First-principles data

the reaction CCCCC* → CCCC* + C* on Si-terminated IrSi(011) (axes b < a < c) by r2SCAN+rVV10//rev-vdW-DF2 (remark: not checked against measurements) -> reaction energy for separately adsorbed reactants and products 0.87 eV
amorphous SiO2 with 4.1 OH per nm², reaction tBuCOOH → O2CtBu* + H* (by O-H scission, opening one of the surface's Si-O bonds; tBuCOOH = pivalic acid), 1.45 nm² cell by HSE06-D3(BJ)//r2SCAN+rVV10 (remark: not checked against measurements; one patch of a glass that a learned potential made; the slab has a lower form) -> reaction energy from the separated reactants to the adsorbed products, with the surface annealed -0.73 eV
amorphous phase of Hf<sub>2</sub>Si<sub>2</sub>O<sub>5</sub>N<sub>2</sub>, reaction Hf-N + HF → Hf-F + H-N of one molecule with one Hf-N bond, one bond chosen as representative, 2.21 Å long, coordination 5 O + 1 N at the attacked Hf and 1 Si + 3 Hf at the leaving N, angles to the bond at that N 99°, 104°, 120° by r2SCAN on r2SCAN+rVV10 geometries (remark: the same calculation in r2SCAN+rVV10 missed its lab check on reaction energies; a learned potential made the glass; other bonds change too; the search is unsure in glasses with a metal; the molecule splits at another bond first; the attacked bond doesn't fully break) -> Δ<sub>r</sub>E relative to the infinitely separated molecule and glass, negative if exoergic -0.51 eV
amorphous phase of La<sub>2</sub>Si<sub>2</sub>O<sub>7</sub>, reaction Si-O + H2O → Si-OH + H-O of one molecule with one Si-O bond, one typical bond, r(Si–O) = 1.64 Å, CN(attacked Si) = 4 O, CN(leaving O) = 1 Si + 2 La, θ at O = 95°, 118° relative to the bond by r2SCAN on r2SCAN+rVV10 geometries (remark: the same calculation in r2SCAN+rVV10 missed its lab check on reaction energies; a learned potential made the glass; other bonds change too; the search is unsure in glasses with a metal) -> Δ<sub>r</sub>E relative to the infinitely separated molecule and glass, negative if exoergic 0.29 eV
AlH(CH<sub>3</sub>)<sub>2</sub>F* + TiF<sub>3</sub>* -> Ti(CH<sub>3</sub>)F<sub>3</sub>* + AlH(CH<sub>3</sub>)F* on γ-TiAl(110) with Al termination by optB88-vdW//rev-vdW-DF2 (remark: this method puts whole depositions too far uphill) -> reaction energy for separately adsorbed reactants and products -0.54 eV
the reaction CH3NCH2* + O* → CH3NCH* + OH* on W(110) by rev-vdW-DF2 (remark: not checked against measurements) -> reaction energy for separately adsorbed reactants and products 0.58 eV
*Mo(CH<sub>2</sub>CHCH<sub>2</sub>) → *Mo + *CH<sub>2</sub>CHCH<sub>2</sub> on Mo(321) by rev-vdW-DF2 (remark: this method puts whole depositions too far uphill) -> reaction energy for separately adsorbed reactants and products -0.01 eV
loss of one H atom from adsorbed CCHCHCHC(C)CHC to the Ru(0001) surface, leaving CCHC(C)CHCHCC* and H*, at a CO precoverage of 3.9 per nm², lateral cell area: 1.02 nm² by r2SCAN+rVV10//rev-vdW-DF2 (remark: not checked against measurements) -> reaction energy for separately adsorbed reactants and products 0.52 eV